amorphous mixed oxide of indium, gallium and zinc in the atomic proportions 3:2:1, O atom (bonded to 3 In, 1 Ga and 1 Zn; 3.91 Å from the defect) at interstitial H (charge +1; as a hydroxyl; nearest metals Zn at 2.3 Å, Ga at 2.4 Å, In at 2.6 Å, Ga at 3.0 Å and In at 3.0 Å) / r2SCAN (remark: not checked against measurements; a learned potential made the glass; without the cell's charged background, about 0.2 eV higher per unit of positive charge; with the core hole its sign may differ) / initial-state O 1s core-level binding energy shift relative to the O average in the defect-free film 0.45 eV / initial-state ΔBE(O 1s) vs. the same atom without the defect -0.05 eV